Nb2Rh4ZnHg (space group Cmmm) by r2SCAN meta-GGA => formation energy -0.44 eV/atom
Ag2CdZrS4 (space group I-42m), -1.5% biaxial strain in the (100) plane, other dimensions held by DFT (PBEsol) => lowest optical phonon at the zone centre (negative if imaginary) 19.52 cm⁻¹
Fe₇NiN₂ (space group I4/mmm) by PBEsol+DMFT => largest lasting moment of a d shell in the paramagnet 2.759 μB, largest instantaneous moment of a d shell 2.907 μB
GaAl₂PAs₂ (space group I4̄m2), -2% uniaxial deformation along [001] by DFT (PBEsol) => energy relative to the unstrained cell 2.057 meV/atom, uniaxial stress, positive in tension -1.440 GPa